Computed values

crystal, space group, system, theory, result
CdHgSe2, P4/mmm, -, r2SCAN, mean atomic volume 23.3 A^3/atom
VSe (vanadium monoselenide), Cmcm, "+3% strain along [010], no Poisson relaxation", PBEsol, largest atomic spin magnetic moment 2.058 μ_B; elastic strain energy 4.416 meV per atom; longitudinal stress in uniaxial tension (+) or compression (−) 3.005 GPa